Calculations on Ga2Cd2Sm [Imma, #74] with r2SCAN yield a ρ of 8.05 g/cm3, an E_compound − E_competing phases of 57 meV per atom and an electronic DOS g(E_F) of 0.34 per eV per atom.
Calculations on Fe2Li7O2Cl9 [Immm, #71] with r²SCAN+U+rVV10 yield a ρ of 2.58 g/cm3 and an E_compound − E_competing phases of 20 meV per atom.
Calculations on ferruccite (sodium tetrafluoroborate) [Cmcm, #63] with r2SCAN yield a ρ of 2.62 g/cm3, an E_compound − E_competing phases of -196 meV per atom and a crystal binding energy relative to isolated atoms of 4.98 eV atom⁻¹. In experiments on it, the density is 2.496 g/cm³ (ferruccite).
Calculations on V3Fe3O10 [P1, #1] with r²SCAN+U yield a ρ of 4.84 g/cm3 and an E_compound − E_competing phases of 19 meV per atom.
Calculations on MgHgSiS4 [I-4] with r2SCAN yield a ρ of 3.74 g/cm3.
Calculations on rubidium hexafluorouranate(IV) [Cmcm, #63] with r2SCAN yield a ρ of 5.46 g/cm3, an E_compound − E_competing phases of 9 meV per atom and a crystal binding energy relative to isolated atoms of 5.00 eV atom⁻¹.
Calculations on Sr2TaMoO6 [I4/m] with r2SCAN yield a ρ of 6.99 g/cm3, an E_compound − E_competing phases of 6 meV per atom and a crystal binding energy relative to isolated atoms of 6.40 eV atom⁻¹.
With r2SCAN, we obtain for ZrCa2Si4O12 [P2_1/m, #11] a ρ of 3.09 g/cm3, an E_compound − E_competing phases of 12 meV per atom and a crystal binding energy relative to isolated atoms of 6.57 eV atom⁻¹.
Calculations on Yb3P2O8 [R-3m, #166] with PBE yield a ρ of 7.45 g/cm3, an E_compound − E_competing phases of -33 meV per atom, a crystal binding energy relative to isolated atoms of 5.55 eV atom⁻¹ and an electronic DOS g(E_F) of 0.11 per eV per atom.
With r2SCAN, we obtain for copper metasilicate [Pmma, #51] a ρ of 3.98 g/cm3, an E_compound − E_competing phases of 52 meV per atom and a crystal binding energy relative to isolated atoms of 5.48 eV atom⁻¹.
With r²SCAN+U, we obtain for iron(II) phosphite [C2/m, #12] a ρ of 3.23 g/cm3 and an E_compound − E_competing phases of 13 meV per atom.
Calculations on chromium(II) fluoride [P2_1/c, #14] with r²SCAN+U+rVV10 yield a ρ of 4.11 g/cm3 and an E_compound − E_competing phases of 31 meV per atom. In the lab, CrF2 (monoclinic, P21/c) shows a density of 3.79 g/cm³.
Calculations on WV2Fe3O12 [Cc, #9] with r²SCAN+U yield a ρ of 5.64 g/cm3 and an E_compound − E_competing phases of 44 meV per atom.
Calculations on Pb2Rb2O3 [R-3m, #166] with r²SCAN+rVV10 yield a ρ of 6.31 g/cm3, an E_compound − E_competing phases of 31 meV per atom and a crystal binding energy relative to isolated atoms of 3.74 eV atom⁻¹.
With optB86b-vdW, we obtain for Pt3Te2Se4 [P3m1, #156] a ρ of 9.74 g/cm3, an E_compound − E_competing phases of 15 meV per atom and an electronic DOS g(E_F) of 0.37 per eV per atom.
Calculations on GaTeI [P21/c] with PBE yield a ρ of 4.43 g/cm3, an E_compound − E_competing phases of -28 meV per atom and a crystal binding energy relative to isolated atoms of 2.55 eV atom⁻¹. Measurements on GaTeI (phase not stated) find a density of 4.75 g/cm³.